Simulation summary

compound & space group & system & functional & remark & magnetization M [μ_B/atom] \\
\hline
Co4Ni5 & I4/mmm & (001) surface, 5.2 Å film & PBEsol & - & 1.19 \\
rubidium lithium chromium bromide Rb2LiCrBr6 & P-3m1 & - & LDA & - & 0.30 \\
barium cobalt nitride BaCo2N2 & - & (101) slab, about 8 Å thick (on the ordered crystal's own axes), with Cu for the outermost Co & BEEF-vdW & - & 0.13 \\
CeTeCl & P4/nmm & (100) surface, 4.4 Å film & PBEsol+D3(BJ) & - & 0.33 \\
HfFe2Al & Immm & - & HSE06 & doubtful: the cell isn't fully relaxed & 0.25 \\
lithium gadolinium oxide LiGdO2 & Pnma & (001) surface, 7.9 Å film & HSE06 & - & 1.75 \\
Pt-Pd-Ni compound Pt3PdNi4 & P4mm & (110) surface, 5.7 Å film & HSE06 & doubtful: the cells may be in different spin or electronic states, so their differences needn't come from the stated change & 0.75 \\
lanthanum chromium arsenide LaCrAs2 & - & (11-20) slab, about 8 Å thick (on the ordered crystal's own axes) & mBEEF & - & 0.76 \\